Computed values

1. nitrogen-on-oxygen substitutional defect in InGaZnO4 (amorphous, 3 K/ps cooling), nearest neighbors of the original O atom: Ga (1.88 Å), Zn (2.02 Å), Zn (2.10 Å), In (2.29 Å), E_F = E_C, vs. ½N2 and ½O2: HSE06 (relaxed in HSE06) (remark: a learned potential made the glass; not checked against measurements, and a related check on crystals missed; one site in one model; includes a lasting rearrangement of the glass) E^f (q = +1) 4.78 eV